DFT results

Crystal; Space group; Case; Functional; Remark; Result
LaCa₂Se₃; P3̄m1; point defect Br(Se) (next to 3 Ca and 3 La), 1 out of 12; mBEEF; doubtful: it includes the strain energy of another functional's geometry; substitution energy E_sub 1.23 eV
CsRbTe; P4/nmm; neutral Te vacancy, 24-atom cell, from the pure elements; HSE06; doubtful: it includes the strain energy of another functional's geometry; formation energy E_f 3.92 eV
In₂Zn; Fm3̄m; point defect Ge(In), 1 out of 16; PBEsol; doubtful; DOS within ~0.4 eV of E_F 0.323 states/eV per atom
barium thiosilicate; P2₁/m; point defect Liᵢ⁰, 28-atom supercell; HSE06; -; calculated energy separation between the highest filled and lowest empty states 0.000 eV
beta-bismuth tantalate; -; point defect Sr(Ta) (site 1 of 2), 1 out of 4; WC; doubtful: it includes the strain energy of another functional's geometry; substitution energy E_sub 6.67 eV
Ni₂Co; Immm; -; PBEsol+DMFT; -; "highest long-lived on-site d-electron moment in the paramagnetic (PM) phase 1.186 μB; largest unscreened (instantaneous) d-shell local moment 1.718 μB"
RuB; P63/mmc; (10-10) surface, 9.8 Å film; HSE12s; -; WF 5.10 eV
wurtzite-stannite copper zinc germanium sulfide; Pmn2₁; point defect Te(S) (site 2 of 3), 1 out of 16; HSE06; -; substitution energy E_sub 1.12 eV
Cs2SeF4Cl2; I4/m; -; LDA; -; direction-averaged hole mass m_h (harmonic mean) 3.509 m0
ScCuZnAl; F-43m; Y substituting for Sc, 1 in 8; LDA; doubtful: it includes the strain energy of another functional's geometry; substitution energy E_sub 0.30 eV
ZnMnLa₂N; P4/mmm; point defect V(N)⁰, 30-atom supercell; AM05; -; "DOS within ~0.4 eV of E_F 0.793 states/eV per atom; total spin moment per cell 0.000 μB; largest local spin magnetic moment μ_spin 3.534 μB"
VNbC; C2/m; point defect Vac(C)⁰ (next to 4 Nb and 2 V), 36-atom supercell; HSE06; -; DOS within ~0.4 eV of E_F 0.409 states/eV per atom